First-principles data

We ran HSE06 on a pair made of interstitial carbon and interstitial hydrogen (Cᵢ–Hᵢ) in Si (in its lowest form at each charge) and found that its hydrostatic strain-induced shift in formation energy for charge state q = 0 at ΔV/V = -1.5% is 84 meV, its hydrostatic strain-induced shift in formation energy for charge state q = 0 at ΔV/V = +1.5% is -83 meV, its ΔEf at -2% biaxial strain in the (001) plane, lowest-energy defect orientation, q = 0 is -214 meV, its ΔEf at +2% biaxial strain in the (001) plane, lowest-energy defect orientation, q = 0 is -325 meV, its formation enthalpy change of the defect in charge state 0 with uniaxial loading along [110] to -1% strain, preferred orientation is -100 meV and its formation enthalpy change of the defect in charge state 0 with uniaxial loading along [110] to +1% strain, preferred orientation is -81 meV.